Simulation summary

Compound & Symmetry & System & lab value & Functional & Remark & Result \\
\hline
BaSrCaRuO6 & F-43m & - & - & DFT (PBEsol) & not the ground state & net magnetic moment μ 0.19 Bohr magnetons per atom \\
Ru$_6$TaTi$_5$ & No. 71 & (001) surface plane, 13.0 Å thin film & - & r2SCAN meta-GGA & - & density of electronic states g(E) within roughly 0.2 eV on either side of the Fermi level 0.583 states/eV per atom \\
D03 triiron aluminide & - & substitutional Ag on the Al site (Ag$_{\mathrm{Al}}$), dopant: Ag, 25% & - & DFT (PBEsol) & - & a-axis lattice constant 5.715 Å; mean dopant–neighbour distance over the 8 closest atoms 2.536 Å; volume change per atom 2.846 % \\
MgO$_4$Ti$_2$ & No. 141 & substitutional Fe on the Mg site (Fe$_{\mathrm{Mg}}$), on 1 of 4 sublattice sites & - & HSE06 hybrid DFT & - & total magnetic moment per cell 3.999 μ_B; maximum local spin moment 3.515 μ_B \\
Cs$_3$I$_5$Rb$_2$ & No. 12 & - & - & PET-MAD-S 1.6 (machine-learned potential) & - & incompressibility 9 GPa \\
Ir2RhAl8 & Immm & (001) surface, 11.4 Å film & - & HSE06 hybrid DFT & - & computed energy gap 0.00 eV \\
CuHfPdPt & No. 119 & (100) surface plane, 5.9 Å thin film & - & HSE06 hybrid DFT & doubtful: it includes the strain energy of another functional's geometry & surface energy 2.13 J/m² \\
Co$_2$Ni$_7$ & No. 162 & (11$\bar{2}$0) surface plane, 4.2 Å thin film & - & HSE12 & doubtful: it includes the strain energy of another functional's geometry & surface energy 1.74 J/m² \\
CHf$_2$Si & No. 194 & (11$\bar{2}$0) surface plane, 6.5 Å thin film & - & HISS & - & computed energy gap 0.00 eV \\
Al$_2$Au$_2$Zn & No. 59 & (010) surface plane, 6.5 Å thin film & - & r2SCAN+D3(BJ) & - & surface energy 1.38 J/m² \\
Cd2SSe & P3m1 & (11-20) surface, 4.2 Å film & - & r2SCAN meta-GGA & - & electron affinity χ 3.63 eV \\
W3Rh5 & Amm2 & - & - & r2SCAN meta-GGA & - & density of electronic states g(E) within roughly 0.4 eV on either side of the Fermi level 0.724 states/eV per atom \\
CrRu5Al4 & P4/mmm & (110) surface, 8.4 Å film & - & SevenNet-l3i5 (machine-learned potential) & - & surface energy 2.32 J/m² \\
RaO (radium oxide) & No. 225 & (110) surface plane, 22.1 Å thin film & - & r2SCAN meta-GGA & - & electron affinity χ 0.94 eV \\
Mo$_6$Ta$_5$Zr & No. 12 & neutral Ta vacancy (V$_{\mathrm{Ta}}$) (site 2 of 3), 24-atom supercell, elemental reference states & - & r2SCAN meta-GGA & - & defect formation enthalpy ΔH$_f$ 4.63 eV \\
UO$_2$ (urania) & No. 225 & - & ordered moment 1.78 μB (fluorite, single crystal, for U, 5 K, neutron diffraction) & OFR2 & - & maximum local spin moment 1.956 μ_B \\
Hf$_2$Si (dihafnium silicide) & No. 140 & substitutional As on the Si site (As$_{\mathrm{Si}}$), on 1 of 8 sublattice sites & - & DFT (PBEsol) & - & energy of substitution -0.33 eV \\
BaTiO$_3$ (BTO) & No. 38 & - & BaTiO3 (perovskite, P4mm): band gap 3.3 eV (approximate) & HSE06 hybrid DFT & - & computed widest band gap in the vicinity of the Fermi level 3.853 eV; computed energy gap between occupied and unoccupied states 3.853 eV \\
Cr4Al & I4/m & - & - & PET-OMat-S (machine-learned potential) & - & incompressibility 190 GPa \\
Ba$_2$BiI & No. 166 & substitutional La on the Ba site (La$_{\mathrm{Ba}}$), on 1 of 14 sublattice sites & - & PET-OMAD-S+D3(BJ) (machine-learned potential) & - & energy of substitution 0.75 eV \\
CuAlSSe & Cc & Sn substituting for Al, 1 in 10 & - & PBEsol0 & doubtful & computed widest band gap in the vicinity of the Fermi level 1.217 eV \\
CoNi$_2$Si$_4$Ti$_2$ & No. 156 & - & - & BEEF-vdW & doubtful: it includes the strain energy of another functional's geometry & ΔH$_f$ -0.53 eV atom⁻¹ \\
RhV$_{15}$ & No. 221 & neutral vanadium vacancy (Vac$_{\mathrm{V}}$) (site 3 of 4), in the vanadium-rich limit, using a cell of 32 atoms & - & PET-OMat-S (machine-learned potential) & - & defect formation enthalpy ΔH$_f$ 2.86 eV \\
CaO$_4$Ru & No. 80 & neutral Ca interstitial (Ca$_{\mathrm{i}}$), periodic cell with 24 atoms & - & r2SCAN meta-GGA & - & max. displacement of host atoms 0.545 Å \\
VNi14Si & P4/mmm & neutral Ni vacancy (site 2 of 5), 32-atom cell & - & r2SCAN meta-GGA & doubtful & mean radial shift ⟨Δr⟩ of the defect's first neighbours (negative if inward) -0.024 Å; max. displacement of host atoms 0.038 Å \\
AlCu$_6$Y$_2$ & No. 164 & - & - & SOGGA & - & density of electronic states g(E) within roughly 0.2 eV on either side of the Fermi level 0.501 states/eV per atom \\
C$_3$Si$_2$Ta & No. 119 & (100) surface plane, 6.3 Å thin film & - & DFT (PBEsol) & - & density of electronic states g(E) within roughly 0.2 eV on either side of the Fermi level 0.361 states/eV per atom \\
MgS$_4$ScTi & No. 74 & - & - & DFT-LDA & - & density of electronic states g(E) within roughly 0.4 eV on either side of the Fermi level 0.504 states/eV per atom; spin polarization ratio near the Fermi energy 51.36 %; maximum local spin moment 0.812 μ_B \\
CoPt$_6$Rh$_2$Sc$_3$ & No. 12 & - & - & HISS & - & density of electronic states g(E) within roughly 0.4 eV on either side of the Fermi level 0.373 states/eV per atom; spin polarization ratio near the Fermi energy -6.74 %; maximum local spin moment 2.548 μ_B \\
Pd$_3$Si$_4$Sr$_2$Zn & No. 115 & - & - & rev-vdW-DF2 & - & ΔH$_f$ -0.61 eV atom⁻¹ \\
Al$_4$In$_2$N$_3$P$_3$ & No. 156 & neutral Al vacancy (V$_{\mathrm{Al}}$) (site 3 of 4), 48-atom supercell, elemental reference states & - & PET-OMat-S (machine-learned potential) & - & defect formation enthalpy ΔH$_f$ 4.77 eV \\
GeHfS & No. 129 & - & - & DFT (PBEsol) & - & density of electronic states g(E) within roughly 0.2 eV on either side of the Fermi level 0.174 states/eV per atom \\